compound & system & method & remark & q (E_VBM ≤ EF ≤ E_CBM, GaN) [e] \\
\hline
near-interface Ga dangling bond (N3 backbonds) + OH, SiO2 on polar GaN & 0.6 Å into the GaN from interface 1, the Ga face, (0001), of GaN against SiO2 & TASK & one site in one model; shallow levels aren't counted; a lower structure may be missing; the passivant also bonds to other atoms & 0.00 \\
substitutional O on the N site near the interface of Al0.25Ga0.75N grown pseudomorphically on GaN(0001) & 3.4 Å into the Al0.25Ga0.75N from interface 1, the Ga face, (0001), of GaN against Al0.25Ga0.75N & HISS & one site in one model; shallow levels aren't counted & 1 \\